First-principles data

When Sc4NiAl3 in P4/mmm is calculated with r2SCAN, the V_zz(Ni) is -0.55 ×10²¹ V/m², the quadrupole asymmetry parameter for nickel is 0.00, the magnitude of the Ni quadrupole coupling constant is 2.15 MHz and the highest pure quadrupole resonance frequency of nickel is 1.07 MHz.